Calculated properties

Within HSE06, B on P's site in zinc-blende AlP (F-43m) (neutral, 2 unpaired electrons) (remark: rough, as its electronic state depends on the k-points; rough, as an atom is too loosely held to be harmonic) is found to have a smallest eigenvalue of the on-site force-constant matrix of B of 3.3 eV/Å², an on-site IFC of B (intermediate axis) of 4.3 eV/Å² and an on-site spring constant k_max of boron in the direction of greatest stiffness of 11.4 eV/Å².